Calculated properties

compound & system & method & remark & result \\
\hline
one F atom replacing one O atom in a-InGaZnO₄ at a reduced density of 5.24 g/cm³ & site: O, original bonds: O–Ga 1.82 Å, O–Ga 1.89 Å, O–Zn 2.03 Å & HISS & a learned potential made the glass; not checked against measurements; one site in one model; includes a lasting rearrangement of the glass & (+/-) charge transition level below the CBM -0.31 eV \\
V_O in amorphous In-Ga-O (In:Ga = 1:1 at. ratio) & simulation cell of 180 atoms, sample ID 2 & HSE06 & a learned potential made the glass; not checked against measurements; the RPA puts such levels lower in energy; corrected for the glass's own relaxation & (+2/0) charge transition level below the conduction band minimum, between the most stable site of each charge state -0.19 eV \\
substitutional N on the O site in amorphous In-Ga-O (In:Ga = 3:1) & site: O, original bonds: O–Ga 1.81 Å, O–Ga 1.99 Å, O–In 2.10 Å & r2SCAN & a learned potential made the glass; not checked against measurements, and a related check on crystals missed; a single hole may be bound too weakly; one site in one model & donor ionization energy (+/0) -0.06 eV; (+/0) charge transition level above the VBM 1.37 eV \\
V_O defect in amorphous In-Ga-Zn oxide, In/Ga/Zn = 1/2/1 & simulation cell of 171 atoms, sample ID 4 & HISS & a learned potential made the glass; not checked against measurements & (+2/0) charge transition level below the conduction band minimum, between the most stable site of each charge state -0.07 eV \\
V_O in amorphous Ga-Zn-O (Ga:Zn = 5:1 at. ratio) & simulation cell of 174 atoms, sample ID 7 & DD-PBE0 & a learned potential made the glass; not checked against measurements & (+2/0) charge transition level below the conduction band minimum, between the most stable site of each charge state 0.89 eV \\
an O vacancy in amorphous In-Ga-Zn oxide (In:Ga:Zn = 4:1:1) & 174-atom sample no. 5 & r2SCAN & a learned potential made the glass; not checked against measurements; the RPA puts such levels lower in energy; corrected for the glass's own relaxation & (+2/0) charge transition level below the conduction band minimum, between the most stable site of each charge state -0.71 eV \\
H_i in a-Ga-Zn-O (Ga:Zn = 2:1) & simulation cell of 168 atoms, sample ID 6 & HSE06 (relaxed in HSE06) & a learned potential made the glass; not checked against measurements; the RPA puts such levels lower in energy & thermodynamic transition level (+1/-1) below E_C (most favorable site per charge state, only hydride configurations at q = -1) -0.32 eV; (+1/-1) charge transition level below the conduction band minimum, between the most stable site of each charge state -0.13 eV \\
O-site F dopant in amorphous InGaZnO (In/Ga/Zn = 2/1/1) & O site originally coordinated by Ga (1.84 Å), Zn (1.86 Å) and In (2.14 Å) & HSE06 (relaxed in HSE06) & a learned potential made the glass; not checked against measurements; one site in one model; includes a lasting rearrangement of the glass & (+/-) charge transition level below the CBM -0.86 eV \\
N on O's site in amorphous In-Ga-Zn oxide (In:Ga:Zn = 1:1:2) & at an O site originally bonded to Ga at 1.90 Å, Zn at 2.08 Å, In at 2.09 Å, Zn at 2.25 Å & HSE06 & a learned potential made the glass; not checked against measurements, and a related check on crystals missed; a single hole may be bound too weakly; one site in one model & donor ionization energy (+/0) 1.44 eV; (0/-) charge transition level below the CBM 1.56 eV; (+/0) charge transition level above the VBM 1.04 eV; acceptor ionization energy (0/-) 0.91 eV \\